Calculated properties

Formula & Theory & Remark & Ea from the adsorbed reactant [eV] \\
\hline
Ru(CO)2(a) → Ru(CO)(a) + CO(a) on the ruthenium (0001) surface & rev-vdW-DF2 & this method missed its lab check & 0.41 \\
the reaction [CH3][N]1[Si]2[N]([CH3])[C]12[CH3]* → cyclo[C(CH3)(NCH3)N(CH3)Si]* on Ir(111) & rev-vdW-DF2 & this method missed its lab check; only an estimate, as no saddle converged; further bonds break past the saddle & 1.21 \\